First-principles data

Sr2CaNBi in P4/mmm | hybrid DFT (HSE06) | reciprocal of the direction-averaged inverse hole effective mass: 0.164 m_0